{"compound": "Sr2La2NbAs5", "space_group": "P21/m", "system": "no spin", "method": "r²SCAN", "density [g/cm³]": 5.32, "cohesive energy [eV/atom]": 4.54, "states at Fermi level [per eV per atom]": 0.073}
{"compound": "TiTaF7", "space_group": "Pnnm, No. 58", "method": "r2SCAN+U+rVV10", "density [g/cm³]": 5.13, "energy above competing phases [meV/atom]": 65}
{"compound": "Ni9N", "space_group": "P-31m, No. 162", "method": "r²SCAN", "density [g/cm³]": 8.84, "energy above competing phases [meV/atom]": 72, "cohesive energy [eV/atom]": 4.60, "states at Fermi level [per eV per atom]": 1.25}
{"compound": "VCrGe2", "space_group": "P2_1/c, No. 14", "system": "NM calculation", "method": "r²SCAN", "density [g/cm³]": 7.14, "cohesive energy [eV/atom]": 4.05, "states at Fermi level [per eV per atom]": 0.574}
{"compound": "Mn22AgB6", "space_group": "Fm-3m", "method": "r²SCAN", "density [g/cm³]": 6.96, "cohesive energy [eV/atom]": 3.96, "states at Fermi level [per eV per atom]": 0.551}
{"compound": "Mn3ZrS5", "space_group": "P2/c, No. 13", "method": "r2SCAN+rVV10", "density [g/cm³]": 4.03, "energy above competing phases [meV/atom]": 17, "cohesive energy [eV/atom]": 4.84}
{"compound": "LiHgAs", "space_group": "Pnma, No. 62", "method": "r2SCAN+rVV10", "density [g/cm³]": 7.60, "cohesive energy [eV/atom]": 2.09, "states at Fermi level [per eV per atom]": 0.065}
{"compound": "BaHgGe2O6", "space_group": "P4_2/n, No. 86", "method": "r²SCAN", "density [g/cm³]": 5.55, "energy above competing phases [meV/atom]": 99, "cohesive energy [eV/atom]": 4.52}
{"compound": "Y2ScH6", "space_group": "Immm, No. 71", "method": "r²SCAN", "density [g/cm³]": 3.90, "energy above competing phases [meV/atom]": 20, "cohesive energy [eV/atom]": 3.68, "states at Fermi level [per eV per atom]": 0.23}
{"compound": "CaHfGe2", "space_group": "P21/m", "method": "r²SCAN", "density [g/cm³]": 7.01, "energy above competing phases [meV/atom]": 45, "cohesive energy [eV/atom]": 4.74, "states at Fermi level [per eV per atom]": 0.32}
{"compound": "BiGaO3", "space_group": "Cmc2_1, No. 36", "method": "r2SCAN+rVV10", "density [g/cm³]": 8.46, "energy above competing phases [meV/atom]": 17, "cohesive energy [eV/atom]": 4.53}
{"compound": "FeInHf2O6", "space_group": "P-1, No. 2", "method": "r2SCAN+U", "density [g/cm³]": 7.06, "energy above competing phases [meV/atom]": 119}